Computed values

the study of doping limits (r2SCAN+rVV10, against HSE06's band edges) run on K2 Pt1 Si1 Te4 (#140) finished: p-type pinning energy relative to the VBM = -0.53 eV, E_CBM − E_pin for n-type doping = 0.63 eV
the study of doping limits (r2SCAN, against HSE06's band edges) run on K1 Li6 Na2 Sb3 (#71) finished: p-type pinning energy relative to the VBM = -0.61 eV, E_CBM − E_pin for n-type doping = 0.84 eV
the study of doping limits (r2SCAN+rVV10, against HSE06's band edges) run on Sn1 Te20 Zn19 (#82) finished: p-type pinning energy relative to the VBM = -0.71 eV, E_CBM − E_pin for n-type doping = 1.45 eV
the study of doping limits (r2SCAN, against HSE06's band edges) run on In2SiO5 (C2/c) finished: p-type pinning energy relative to the VBM = 1.17 eV, E_CBM − E_pin for n-type doping = -1.26 eV
the study of doping limits (r2SCAN+rVV10, against HSE06's band edges) run on K1 S14 Ta1 W6 (#174) finished: p-type pinning energy relative to the VBM = 1.22 eV, E_CBM − E_pin for n-type doping = 0.99 eV, lower of the n-type and p-type doping limits = 0.99 eV
the study of doping limits (r2SCAN+rVV10, against HSE06's band edges) run on Ga1 Ge4 Rb1 Se10 (#82) finished: p-type pinning energy relative to the VBM = 0.95 eV, E_CBM − E_pin for n-type doping = 0.86 eV, lower of the n-type and p-type doping limits = 0.86 eV
the study of doping limits (r2SCAN+rVV10, against HSE06's band edges) run on half-Heusler ZrIrSb finished: p-type pinning energy relative to the VBM = -0.45 eV, E_CBM − E_pin for n-type doping = 0.06 eV
the study of doping limits (r2SCAN+rVV10, against HSE06's band edges) run on B2 C2 Mg1 (#64) finished: p-type pinning energy relative to the VBM = 0.49 eV, E_CBM − E_pin for n-type doping = -0.38 eV
the study of doping limits (r2SCAN+rVV10, against HSE06's band edges) run on Ca1 N2 Sn1 (#166) finished: p-type pinning energy relative to the VBM = 0.85 eV, E_CBM − E_pin for n-type doping = 0.68 eV
the study of doping limits (r2SCAN+rVV10, against HSE06's band edges) run on gallium(II) selenide (#12) finished: p-type pinning energy relative to the VBM = -0.40 eV, E_CBM − E_pin for n-type doping = -0.09 eV, larger of the n-type and p-type doping limits = -0.09 eV
the study of doping limits (r2SCAN, against HSE06's band edges) run on delafossite copper scandium oxide (#166) finished: p-type pinning energy relative to the VBM = -0.48 eV, E_CBM − E_pin for n-type doping = 1.66 eV
the study of doping limits (r2SCAN, against HSE06's band edges) run on ordered In0.95Al0.05Sb0.2As0.8 (#1) finished: p-type pinning energy relative to the VBM = -0.56 eV, E_CBM − E_pin for n-type doping = -1.03 eV
the study of doping limits (r2SCAN, against HSE06's band edges) run on Ba2HfTiO6 (Fm-3m) finished: p-type pinning energy relative to the VBM = 0.85 eV, E_CBM − E_pin for n-type doping = -0.55 eV
the study of doping limits (r2SCAN, against HSE06's band edges) run on Li6HgSi3Te2S8 (C2) finished: p-type pinning energy relative to the VBM = 0.99 eV, E_CBM − E_pin for n-type doping = 2.06 eV, lower of the n-type and p-type doping limits = 0.99 eV
the study of doping limits (r2SCAN, against HSE06's band edges) run on As1 B3 P2 (#36) finished: p-type pinning energy relative to the VBM = -1.18 eV, E_CBM − E_pin for n-type doping = -0.20 eV
the study of doping limits (r2SCAN+rVV10, against HSE06's band edges) run on silicon diselenide (#137) finished: p-type pinning energy relative to the VBM = -1.50 eV, E_CBM − E_pin for n-type doping = -0.40 eV, larger of the n-type and p-type doping limits = -0.40 eV
the study of doping limits (r2SCAN+rVV10, against HSE06's band edges) run on ordered SnSe0.5S0.5 (#160) finished: p-type pinning energy relative to the VBM = -0.68 eV, E_CBM − E_pin for n-type doping = 0.37 eV
the study of doping limits (r2SCAN, against HSE06's band edges) run on Au1 Lu1 Mg2 O4 (#164) finished: p-type pinning energy relative to the VBM = -0.30 eV, E_CBM − E_pin for n-type doping = 2.07 eV
the study of doping limits (r2SCAN, against HSE06's band edges) run on Ru3 S5 Se1 (#19) finished: p-type pinning energy relative to the VBM = -0.30 eV, E_CBM − E_pin for n-type doping = -1.37 eV
the study of doping limits (r2SCAN, against HSE06's band edges) run on B12 C2 Si1 (#8) finished: p-type pinning energy relative to the VBM = -0.39 eV, E_CBM − E_pin for n-type doping = 1.95 eV
the study of doping limits (r2SCAN, against HSE06's band edges) run on orthorhombic cadmium metastannate finished: p-type pinning energy relative to the VBM = 1.67 eV, E_CBM − E_pin for n-type doping = -1.39 eV
the study of doping limits (r2SCAN, against HSE06's band edges) run on ordered In1.5Al0.5O3 (#206) finished: p-type pinning energy relative to the VBM = 0.85 eV, E_CBM − E_pin for n-type doping = -0.94 eV
the study of doping limits (r2SCAN, against HSE06's band edges) run on lithium carbide (#64) finished: p-type pinning energy relative to the VBM = 3.46 eV, E_CBM − E_pin for n-type doping = -0.82 eV
the study of doping limits (r2SCAN, against HSE06's band edges) run on ordered GaSb0.2As0.8 (#36) finished: p-type pinning energy relative to the VBM = -1.30 eV, E_CBM − E_pin for n-type doping = -0.24 eV
the study of doping limits (r2SCAN, against HSE06's band edges) run on BaSr3B8S16 (P222) finished: p-type pinning energy relative to the VBM = 0.25 eV, E_CBM − E_pin for n-type doping = 1.08 eV, larger of the n-type and p-type doping limits = 1.08 eV
the study of doping limits (r2SCAN+rVV10, against HSE06's band edges) run on Cu2 Se2 Si1 Te1 (#9) finished: p-type pinning energy relative to the VBM = -0.70 eV, E_CBM − E_pin for n-type doping = 1.08 eV
the study of doping limits (r2SCAN, against HSE06's band edges) run on Ca2OSe (Pmmn) finished: p-type pinning energy relative to the VBM = -0.49 eV, E_CBM − E_pin for n-type doping = -0.81 eV
the study of doping limits (r2SCAN+rVV10, against HSE06's band edges) run on Ga4SbAs2P (Pmn21) finished: p-type pinning energy relative to the VBM = -0.92 eV, E_CBM − E_pin for n-type doping = -0.10 eV
the study of doping limits (r2SCAN+rVV10, against HSE06's band edges) run on Cu2 S1 Se2 Si1 (#36) finished: p-type pinning energy relative to the VBM = -0.54 eV, E_CBM − E_pin for n-type doping = 1.11 eV
the study of doping limits (r2SCAN, against HSE06's band edges) run on chalcopyrite Ga0.5Al0.5As finished: p-type pinning energy relative to the VBM = -0.52 eV, E_CBM − E_pin for n-type doping = -0.07 eV
the study of doping limits (r2SCAN+rVV10, against HSE06's band edges) run on ordered In0.2Ga0.7Al0.1As (#1) finished: p-type pinning energy relative to the VBM = -0.84 eV, E_CBM − E_pin for n-type doping = -0.28 eV
the study of doping limits (r2SCAN+rVV10, against HSE06's band edges) run on O1 P2 Sr3 (#127) finished: p-type pinning energy relative to the VBM = 0.18 eV, E_CBM − E_pin for n-type doping = -0.20 eV